First-principles data

Within r2SCAN, Co3Pd2CuSe8 (space group R3m) is found to have a lattice parameter a of 7.080 Å and a cell length c of 17.97 Å.
Within r2SCAN+SOC, molybdenum-site antimony (Sb$_{Mo}$) in Al$_5$Mo (space group P6$_3$22, hexagonal) (1 in 8) is found to have a density of states N(E) averaged over approximately E$_F$ ± 0.4 eV of 0.308 states/eV per atom.
A 2D sheet of NbGeTe$_4$ (space group Cmc2$_1$, orthorhombic) (1 layer) was studied in LDA, where its E$_{vac}$ − E$_F$ equals 4.65 eV.
the AlGa$_2$Mn$_3$(010) surface (space group Cmmm, orthorhombic) (11.4 Å film) was studied in HSE06, where its E$_{vac}$ − E$_F$ equals 4.35 eV.